Calculated properties

hybrid DFT (HSE06) gives the Mg_i defect in BaMg5Bi4 (space group P-3m1, No. 164) (remark: further charges may be stable) an E(+/2+) - E_VBM of 0.56 eV, an E_CBM - E(+/2+) of 0.03 eV, an E(0/+) - E_VBM of 0.59 eV and an E_CBM - E(0/+) of 0.00 eV. hybrid DFT (HSE06) gives the Fe_Sr defect in rock-salt SrO an E(+/2+) - E_VBM of 0.54 eV, an E_CBM - E(+/2+) of 4.26 eV, an E(0/+) - E_VBM of 2.04 eV, an E_CBM - E(0/+) of 2.76 eV, an E(−/0) - E_VBM of 4.54 eV and an E_CBM - E(−/0) of 0.26 eV. DD-RSH-CAM predicts that the V_Te defect in Y2TeSe2 (space group Immm, No. 71) (remark: further charges may be stable) has an E(+/2+) - E_VBM of 1.80 eV, an E_CBM - E(+/2+) of 0.62 eV, an E(0/+) - E_VBM of 2.31 eV and an E_CBM - E(0/+) of 0.10 eV. hybrid DFT (HSE06) gives the Al_Zn defect in orthorhombic ZnGeN2 an E(0/+) - E_VBM of 3.22 eV and an E_CBM - E(0/+) of 0.03 eV. r2SCAN with HSE06 band edges gives the O_i defect in SrCa4O5 (space group C2/m, No. 12) an E(0/+) - E_VBM of 0.38 eV, an E_CBM - E(0/+) of 4.78 eV, an E(2−/0) - E_VBM of 3.20 eV and an E_CBM - E(2−/0) of 1.96 eV. PBE0 predicts that a nearest-neighbor F_i–Si_Hf pair in monoclinic HfO2 (space group P2_1/c, No. 14) (remark: the host may rearrange around Si_Hf–F_i(0); Si_Hf–F_i can rearrange into a lower defect) has an E(−/0) - E_VBM of 1.74 eV. DD-RSH-CAM predicts that the Li_Mg defect in Mg4TeSe2S (space group P-4m2, No. 115) (site 2g at 0 0.5 0.15) (remark: further charges may be stable) has an E(−/0) - E_VBM of 1.13 eV and an E_CBM - E(−/0) of 2.50 eV. DD-RSH-CAM predicts that Zn on Ga's site in AgZn2GaSe4 (space group I-42m) (remark: further charges may be stable) has an E(−/+) - E_VBM of 0.34 eV and an E_CBM - E(−/+) of 2.04 eV. r2SCAN with HSE06 band edges predicts that the Eu_Ga defect in Ga3Al2P3S3 (space group Pmm2, No. 25) (site 2h at 0.5 0.17 0.49) has an E(0/+) - E_VBM of 0.43 eV, an E_CBM - E(0/+) of 2.24 eV, an E(−/0) - E_VBM of 1.16 eV and an E_CBM - E(−/0) of 1.51 eV. hybrid DFT (HSE06) predicts that the Sb_Ge defect in Sr7GeN6 (space group Pbcn, No. 60) has an E(0/+) - E_VBM of 2.14 eV and an E_CBM - E(0/+) of 0.01 eV. r2SCAN+rVV10 with HSE06 band edges gives the Sb_Te defect in ScVTe2O8 (space group P2_1/c, No. 14) (site 4e at 0.21 0.66 0.07) an E(−/+) - E_VBM of 1.50 eV and an E_CBM - E(−/+) of 2.49 eV. hybrid DFT (HSE06) predicts that the H_i defect in In2Te2Se (space group Cc, No. 9) has an E(−/+) - E_VBM of 1.46 eV and an E_CBM - E(−/+) of 0.22 eV. hybrid DFT (HSE06) gives a nearest-neighbor V_As–Be_Ga pair in CuAu-I ordered InGaAs2 (an ordered alloy) an E(0/2+) - E_VBM of 0.05 eV and an E_CBM - E(0/2+) of 0.58 eV. r2SCAN with HSE06 band edges predicts that the Se_Al defect in chalcopyrite AgAlSe2 has an E(0/+) - E_VBM of 0.76 eV, an E_CBM - E(0/+) of 1.55 eV, an E(−/0) - E_VBM of 1.22 eV, an E_CBM - E(−/0) of 1.09 eV, an E(2−/−) - E_VBM of 2.18 eV and an E_CBM - E(2−/−) of 0.13 eV. hybrid DFT (HSE06) predicts that the F_O defect in Rh2O3(II)-type Ga2O3 (site 4c at 0 0.95 0.25) has an E(0/+) - E_VBM of 4.28 eV and an E_CBM - E(0/+) of 0.01 eV. hybrid DFT (HSE06) gives the Ga_Ge defect in AgGaGeS4 (space group I-4, No. 82) (remark: further charges may be stable) an E(0/+) - E_VBM of 0.07 eV, an E_CBM - E(0/+) of 3.00 eV, an E(−/0) - E_VBM of 0.43 eV and an E_CBM - E(−/0) of 2.65 eV. hybrid DFT (HSE06) gives the Rb_i defect in RbHfF5 (space group Cmce, No. 64) (remark: further charges may be stable) an E(0/+) - E_VBM of 8.47 eV and an E_CBM - E(0/+) of 0.64 eV. r2SCAN+rVV10 with HSE06 band edges predicts that the In_Cd defect in CdSe (space group P6_3mc, No. 186) (site 2b at 1/3 2/3 0.25) has an E(0/+) - E_VBM of 1.54 eV and an E_CBM - E(0/+) of 0.02 eV. r2SCAN+rVV10 with HSE06 band edges gives the V_Ge defect in Sr3GeO (space group Pnma, No. 62) (remark: further charges may be stable) an E(+/2+) - E_VBM of 0.71 eV, an E_CBM - E(+/2+) of 0.02 eV, an E(0/+) - E_VBM of 0.73 eV and an E_CBM - E(0/+) of 0.01 eV. r2SCAN with HSE06 band edges gives the V_Mg defect in Mg5Se4S (space group Immm, No. 71) (site 2a at 0 0 0) (remark: further charges may be stable) an E(−/2+) - E_VBM of 0.33 eV, an E_CBM - E(−/2+) of 2.36 eV, an E(2−/−) - E_VBM of 0.52 eV and an E_CBM - E(2−/−) of 2.17 eV. DD-RSH-CAM predicts that the Be_i defect in wurtzite BeTe (space group P6_3mc, No. 186) has an E(2−/−) - E_VBM of 2.76 eV, an E_CBM - E(2−/−) of 0.39 eV, an E(3−/2−) - E_VBM of 3.09 eV and an E_CBM - E(3−/2−) of 0.06 eV. hybrid DFT (HSE06) predicts that the V_Cu defect in Cu2SiS3 (space group Cmc2_1, No. 36) has an E(−/0) - E_VBM of 0.12 eV and an E_CBM - E(−/0) of 2.34 eV. r2SCAN+rVV10 with HSE06 band edges gives Si on Al's site in CdAl4Sb4S (space group R3m) (site 3a at 0 0 0.6) an E(0/+) - E_VBM of 1.32 eV and an E_CBM - E(0/+) of 0.02 eV. hybrid DFT (HSE06) predicts that Co on Ta's site in monoclinic LaTaO4 (space group P21/c) has an E(−/3+) - E_VBM of 1.09 eV, an E_CBM - E(−/3+) of 3.94 eV, an E(2−/−) - E_VBM of 1.29 eV, an E_CBM - E(2−/−) of 3.74 eV, an E(3−/2−) - E_VBM of 2.50 eV and an E_CBM - E(3−/2−) of 2.53 eV.